DFT results

Q: What does GGA-PBEsol give for a nanosheet of Hf3PtS8 (hafnium platinum sulfide)?
A: The electron affinity (EA) is 5.01 eV.